DFT results

compound & space group & functional & V/N [Å^3/atom] \\
\hline
Y2Zr2ZnCd3 & I4mm & r2SCAN & 22.9 \\
HfZrSi (hafnium zirconium silicide) & Ima2, #46 & optB88-vdW & 19.2 \\